Simulation summary

## CuZrI6 [C2]
HSE results
sizes of the largest moments within atomic spheres (Cu): 0.40 μB